First-principles data

Compound & Space group & System & Method & Remark & Calculated band gap [eV] \\
\hline
(110)-oriented YNpSb2 surface & P4/mmm & 6.1 Å slab & PBEsol+SOC & - & 0.00 \\
(110)-oriented HfRuFeGa surface & F-43m & 8.6 Å slab & r²SCAN & - & 0.00 \\
(11-20)-oriented W2MoSiC4 surface & P3m1 & 4.7 Å slab & PBEsol & doubtful: the gap is so narrow that the bands may be crossed or inverted & 0.08 \\
W5MoAlNi & Pmm2 & - & HSE06 & - & 0.00 \\